Computed values

Compound & Symmetry & Theory & Remark & Median optical transition energy E$_{med}$ [eV] \\
\hline
ClLaSe & F$\bar{4}$3m, No. 216 & evGW@r²SCAN & doubtful: the result may have an error that comes from the set-up or the analysis & 9.246 \\